Zn2PBr (R3m), freestanding sheet, 1L by BLYP+D3 (remark: doubtful) → ionization potential (IP) 3.77 eV
SnSi5 (P3m1), (11-20) face, 6.0 Å thick hydrogen-passivated film by PET-MAD-S 1.6 (machine-learned potential) → surface energy referenced to the bulk and molecular H2 0.207 J/m2